First-principles data

amorphous GaZnO_x (Ga/Zn = 1/2), O atom (bonded to 1 Ga and 3 Zn; 2.59 Å from the defect) at interstitial H (charge +1; as a hydroxyl; nearest metals Zn at 2.3 Å, Zn at 2.4 Å, Ga at 2.6 Å, Zn at 2.7 Å and Zn at 3.1 Å) by LAK on r2SCAN geometries (remark: such values missed their lab check; a learned potential made the glass; includes a lasting rearrangement of the glass; the sign means little, as η is near 1) -> ¹⁷O quadrupole coupling C_Q (eQV_zz/h) 2.47 MHz
amorphous In-Ga oxide (In:Ga = 1:1), O atom (bonded to 2 In and 2 Ga; to 2 In and 1 Ga without the defect; 3.86 Å from the defect) at an O vacancy holding two H (charge +2; as one H on metal and a hydroxyl; the missing O was bonded to 3 Ga; nearest metals Ga at 1.9 Å, Ga at 2.0 Å, Ga at 2.4 Å, In at 3.3 Å and Ga at 3.3 Å) by LAK on r2SCAN geometries (remark: such values missed their lab check; a learned potential made the glass) -> ¹⁷O quadrupole coupling C_Q (eQV_zz/h) 3.07 MHz
In-Ga-Zn oxide (amorphous, 3:1:1 metal atomic ratio), O atom (bonded to 3 In; 2.07 Å from the defect) at interstitial H (charge -1; as a hydroxyl; nearest metals In at 2.6 Å, Zn at 2.8 Å, In at 2.8 Å, In at 2.9 Å and In at 3.0 Å) by HSE06 on r2SCAN geometries (remark: such values missed their lab check; a learned potential made the glass; it may ionize in a larger cell; metals trap two of the electrons, and in HSE06 such forms are almost never as stable as charge +1; includes a lasting rearrangement of the glass) -> ¹⁷O quadrupole coupling C_Q (eQV_zz/h) 3.72 MHz
amorphous In2O3, O atom (bonded to 4 In; 3.28 Å from the defect) at an O vacancy (charge +2; the missing O was bonded to 4 In; nearest metals In at 2.3 Å, In at 2.5 Å, In at 2.5 Å, In at 2.7 Å and In at 3.7 Å) by r2SCAN (remark: such values missed their lab check; a learned potential made the glass; the sign means little, as η is near 1) -> ¹⁷O quadrupole coupling C_Q (eQV_zz/h) -3.07 MHz, η_Q 1
Ga₂O₃ (amorphous), O atom (bonded to 3 Ga; 2.72 Å from the defect) at an O vacancy holding two H (charge 0; as two H on metals; the missing O was bonded to 3 Ga; nearest metals Ga at 1.8 Å, Ga at 1.9 Å, Ga at 2.0 Å, Ga at 2.8 Å and Ga at 3.2 Å) by r2SCAN (remark: such values missed their lab check; a learned potential made the glass) -> ¹⁷O quadrupole coupling C_Q (eQV_zz/h) 3.12 MHz, η_Q 0.57
amorphous In-Ga oxide (In:Ga = 3:1), O atom (bonded to 2 In and 2 Ga; 3.84 Å from the defect) at interstitial H (charge -1; as H on metal; nearest metals Ga at 1.7 Å, In at 2.0 Å, Ga at 2.6 Å, In at 3.6 Å and Ga at 3.7 Å) by LAK on r2SCAN geometries (remark: such values missed their lab check; a learned potential made the glass; usually not the lowest form at this charge) -> ¹⁷O quadrupole coupling C_Q (eQV_zz/h) -3.05 MHz
In-Ga-Zn oxide (amorphous, 4:1:1 metal atomic ratio), O atom (bonded to 1 In, 1 Ga and 2 Zn at 1.90 to 2.16 Å), defect-free, melt-quenched sample 6 by r2SCAN (remark: such values missed their lab check; a learned potential made the glass) -> ¹⁷O quadrupole coupling C_Q (eQV_zz/h) -3.13 MHz, η_Q 0.82
amorphous GaZnO_x (Ga/Zn = 1/1), O atom (bonded to 2 Ga and 1 Zn; 1.98 Å from the defect) at an O vacancy holding two H (charge +2; as one H on metal and a hydroxyl; the missing O was bonded to 1 Ga and 2 Zn; nearest metals Ga at 1.7 Å, Zn at 2.1 Å, Zn at 2.1 Å, Zn at 2.9 Å and Zn at 3.8 Å) by LAK on r2SCAN geometries (remark: such values missed their lab check; a learned potential made the glass) -> ¹⁷O quadrupole coupling C_Q (eQV_zz/h) -3.32 MHz
amorphous In-Ga oxide (In:Ga = 1:5), O atom (bonded to 1 In and 2 Ga at 1.86 to 2.10 Å), defect-free, quenched sample 7 by r2SCAN (remark: such values missed their lab check; a learned potential made the glass) -> ¹⁷O quadrupole coupling C_Q (eQV_zz/h) 4.58 MHz, η_Q 0.76
non-crystalline InGaZnO₄ formed by cooling at 3 kelvin per picosecond, O atom (bonded to 2 In and 1 Zn at 1.94 to 2.11 Å), defect-free, melt-quenched sample 6 by r2SCAN (remark: such values missed their lab check; a learned potential made the glass) -> ¹⁷O quadrupole coupling C_Q (eQV_zz/h) 5.46 MHz, η_Q 0.58
amorphous InZnO_x (In/Zn = 1/1), O atom (bonded to 2 In and 2 Zn; 2.76 Å from the defect) at interstitial H (charge -1; as a hydroxyl; nearest metals Zn at 2.5 Å, Zn at 2.7 Å, In at 2.8 Å, In at 2.8 Å and In at 3.0 Å) by r2SCAN (remark: such values missed their lab check; a learned potential made the glass; it may ionize in a larger cell; metals trap two of the electrons, and in HSE06 such forms are almost never as stable as charge +1) -> ¹⁷O quadrupole coupling C_Q (eQV_zz/h) -2.15 MHz, η_Q 0.53
In-Ga-Zn oxide (amorphous, 10:1:1 metal atomic ratio), O atom (bonded to 3 In; 2.72 Å from the defect) at an O vacancy holding one H (charge -1; as H on metal; the missing O was bonded to 4 In; nearest metals In at 1.7 Å, In at 1.9 Å, In at 2.6 Å, In at 2.6 Å and In at 4.0 Å) by r2SCAN (remark: such values missed their lab check; a learned potential made the glass; it may ionize in a larger cell; metals trap two of the electrons, and in HSE06 such forms are almost never as stable as charge +1) -> ¹⁷O quadrupole coupling C_Q (eQV_zz/h) 4.37 MHz, η_Q 0.60